{"formula": "layered perovskite La₂Ti₂O₇", "sg": "P2₁, monoclinic", "case": "point defect Hᵢ", "xc": "r2SCAN with HSE06 band edges", "remark": "further charges may be stable", "trap level Et − Ev (-1/+1) [eV]": 4.00, "trap depth Ec − Et (-1/+1) [eV]": 0.48}
{"formula": "Y3Au3Bi4", "sg": "I-43d", "case": "Bi vacancy", "xc": "r2SCAN+rVV10 with HSE06 band edges", "trap level Et − Ev (0/+1) [eV]": 0.48, "donor ionization energy (0/+1) [eV]": 0.27, "acceptor ionization energy (-1/0) [eV]": 0.55, "trap depth Ec − Et (-1/0) [eV]": 0.19}